DFT results

crystal & symmetry & system & functional & remark & result \\
\hline
Ti4MoIr3 & I4/mmm & neutral Ti vacancy, 32-atom cell, from the pure elements & PET-OMAD-S (machine-learned potential) & - & E$_{form}$ 3.10 eV \\
IrCo4Ni3 & P3m1 & (11-20) surface, 5.1 Å film & HSE12s & doubtful: the cells may be in different spin or electronic states, so their differences needn't come from the stated change & near-Fermi-level density of states (DOS, window half-width ≈ 0.2 eV) 0.225 states/eV per atom; spin polarization near the Fermi level 40.08 %; max. atomic spin moment m$_{s}$ 2.421 μB \\
Ta3Ru2Al & P4/mmm & (110) surface, 6.3 Å film & HSE06 hybrid DFT & - & calculated energy gap 0.00 eV \\
AlN$_{2}$Sc (101) surface & P4/nmm & slab thickness = 11.5 Å & SCAN+rVV10 & - & electron affinity χ 2.81 eV \\
AgIn$_{5}$Ni$_{2}$Pd$_{2}$ & P3m1 & neutral Ni monovacancy (site 2 of 2), 30-atom host supercell & BEEF-vdW & - & near-Fermi-level density of states (DOS, window half-width ≈ 0.4 eV) 0.464 states/eV per atom \\
CdGaNO (110) surface & Pca2$_{1}$ & slab thickness = 8.9 Å & DFT (PBEsol) & - & electron affinity χ 4.71 eV \\
Ti2MoPd & P4/mmm & V substituting for Mo, 1 in 8 & DFT (PBEsol) & - & substitutional energy 0.33 eV \\
Ga$_{2}$MgNi$_{2}$Y (10$\bar{1}$0) surface & P$\bar{3}$m1 & slab thickness = 10.8 Å & DFT (PBEsol) & - & near-Fermi-level density of states (DOS, window half-width ≈ 0.2 eV) 0.677 states/eV per atom \\
Ga3Al2N4P & Cm & neutral P-on-Ga antisite (site 3 of 3), 30-atom cell, from the pure elements & AM05 & doubtful: it includes the strain energy of another functional's geometry & E$_{form}$ 2.46 eV \\
GaIn$_{3}$Sb$_{4}$ & P$\bar{4}$m2 & neutral In monovacancy (site 1 of 2), 32-atom supercell, elemental reference states & mBEEF & doubtful: it includes the strain energy of another functional's geometry & E$_{form}$ 2.55 eV \\
GePt$_{2}$SrZn & - & (100) thin film, thickness: approx. 9 Å, indexing: ordered cell, substitution: Ni for outermost Pt & HSE12s & - & calculated energy gap 0.00 eV \\
SnPO3F & P21/c & sheet, 1 layer & vdW-DF-cx & - & electron affinity χ 3.06 eV \\